Simulation summary

ωB97M-V/SMD//B3LYP-D4 predicts that the intermediate species in Ta–O bond rupture via F⁻ attack on TaO(OH)2-OTaO(OH)2 (a molecular model of Ta2O5) in aqueous medium (1 further explicit water, etchant at 1 mol/L, a path on which the metal first binds the new group; at this point: with the bond whole and a new group other than water on the metal) has a Wiberg bond index (WBI) for the Ta-O bond to the departing group of 0.82, an IAO-derived charge of the tantalum center of 1.98 e, an IAO charge on the leaving O of -0.85 e and a Wiberg bond order (WBO) of the new tantalum–fluorine bond of 0.59.